Q: What does GGA-PBEsol give for intermetallic Cs₄MgCdSn₂ in C2/m?
A: The lowest zone-centre optic mode frequency (negative when imaginary) is 33.30 cm-1.

Task: estimate the GGA-PBEsol result for intermetallic Nb₅WCo₄ in P4/mmm.
Answer: lowest zone-centre optic mode frequency (negative when imaginary) 34.60 cm-1

Q: What does GGA-PBEsol give for SnCd₆SSe₆ in R3m?
A: The lowest zone-centre optic mode frequency (negative when imaginary) is 30.79 cm-1.

Q: What does SevenNet-0 (machine-learned potential) give for NdRh6Ge4 in P-6m2?
A: The lowest zone-centre optic mode frequency (negative when imaginary) is 71.92 cm-1.

Q: What does GGA-PBEsol give for intermetallic NbVPt₁₄ in P-1?
A: The lowest zone-centre optic mode frequency (negative when imaginary) is 77.68 cm-1.

Q: What does PET-MAD-S 1.6 (machine-learned potential) give for K2SiS3 in C2/m?
A: The lowest zone-centre optic mode frequency (negative when imaginary) is 38.60 cm-1.

Task: estimate the GGA-PBEsol result for wurtzite InP.
Answer: lowest zone-centre optic mode frequency (negative when imaginary) 52.01 cm-1

Task: estimate the r²SCAN result for GeC in P3m1.
Answer: lowest zone-centre optic mode frequency (negative when imaginary) 104.8 cm-1

Task: estimate the HSE result for intermetallic Ca₂Rh in I4/mmm.
Answer: lowest zone-centre optic mode frequency (negative when imaginary) 101.2 cm-1

Q: What does PET-MAD-S 1.6 (machine-learned potential) give for intermetallic ScTaRuIn in P4mm?
A: The lowest zone-centre optic mode frequency (negative when imaginary) is 79.51 cm-1.

Task: estimate the LDA result for intermetallic SrTiIrAl in F-43m.
Answer: lowest zone-centre optic mode frequency (negative when imaginary) 126.3 cm-1

Task: estimate the MACE-MPA-0 (machine-learned potential) result for the cadmium tin copper oxide Cd₂SnCuO₄ in Imm2.
Answer: lowest zone-centre optic mode frequency (negative when imaginary) 46.96 cm-1

Task: estimate the SevenNet-l3i5 (machine-learned potential) result for perovskite-type Mn4C in Pm-3m.
Answer: lowest zone-centre optic mode frequency (negative when imaginary) 52.66 cm-1

Task: estimate the SevenNet-l3i5 (machine-learned potential) result for PdAu6In2 in C2/m.
Answer: lowest zone-centre optic mode frequency (negative when imaginary) 31.78 cm-1

Task: estimate the Stillinger-Weber (force field) result for Hg2Cd4S2Te3Se in Cm.
Answer: lowest zone-centre optic mode frequency (negative when imaginary) 41.26 cm-1

Task: estimate the r²SCAN+D3(BJ) result for C₆H₂Br₂N₂O in P2₁2₁2₁ (pressurized to 4 GPa).
Answer: lowest zone-centre optic mode frequency (negative when imaginary) 25.34 cm-1

Task: estimate the EAM (force field) result for intermetallic WTa₆ in I4/mmm.
Answer: lowest zone-centre optic mode frequency (negative when imaginary) 64.59 cm-1

Q: What does MACE-MPA-0 (machine-learned potential) give for LuSiO in R-3m?
A: The lowest zone-centre optic mode frequency (negative when imaginary) is 97.28 cm-1.

Q: What does MACE-MPA-0 (machine-learned potential) give for LiGeNO in Pmmn?
A: The lowest zone-centre optic mode frequency (negative when imaginary) is 164.7 cm-1.

Q: What does LDA give for intermetallic Mg₂Ni in Fm-3m?
A: The lowest zone-centre optic mode frequency (negative when imaginary) is 209.2 cm-1.

Q: What does PET-OMat-S (machine-learned potential) give for Zr₃Si₃N₈ in R3?
A: The lowest zone-centre optic mode frequency (negative when imaginary) is 107.4 cm-1.

Task: estimate the GGA-PBEsol result for RhPS in Pmn2₁.
Answer: lowest zone-centre optic mode frequency (negative when imaginary) 156.8 cm-1

Q: What does GFN1-xTB (tight binding) give for the titanium vanadium carbide TiV₅C₄ in P4/m?
A: The lowest zone-centre optic mode frequency (negative when imaginary) is 108.2 cm-1.

Q: What does rVV10 give for OsS₂Cl₁₂ in C2/m?
A: The lowest zone-centre optic mode frequency (negative when imaginary) is 32.25 cm-1.

Q: What does HSE give for CoZn in Pmmn (remark: doubtful: it relaxed to a cell whose proportions differ from the given one's by over 8%)?
A: The lowest zone-centre optic mode frequency (negative when imaginary) is 83.13 cm-1.

Task: estimate the GGA-PBEsol result for the barium palladium gallium arsenide Ba₂Pd₆GaAs in R-3m.
Answer: lowest zone-centre optic mode frequency (negative when imaginary) 36.95 cm-1

Task: estimate the SevenNet-0 (machine-learned potential) result for Ga6S2OSe6 in Imm2.
Answer: lowest zone-centre optic mode frequency (negative when imaginary) 59.03 cm-1

Task: estimate the PET-OMat-S (machine-learned potential) result for intermetallic Mg₂ZrAu in I4/mmm.
Answer: lowest zone-centre optic mode frequency (negative when imaginary) 52.37 cm-1

Q: What does rVV10 give for C₄H₈N₂Se₄ in C2/m?
A: The lowest zone-centre optic mode frequency (negative when imaginary) is 28.76 cm-1.

Task: estimate the HSE result for rock-salt TlCl in Fm-3m (+1% equibiaxial strain in (110)).
Answer: lowest zone-centre optic mode frequency (negative when imaginary) 54.44 cm-1

Q: What does rev-vdW-DF2 give for the lanthanum selenide La₄Se₃ in R-3m?
A: The lowest zone-centre optic mode frequency (negative when imaginary) is 47.10 cm-1.

Q: What does PET-OMAD-S (machine-learned potential) give for the hafnium nickel oxide Hf₃NiO in Cmcm?
A: The lowest zone-centre optic mode frequency (negative when imaginary) is 81.65 cm-1.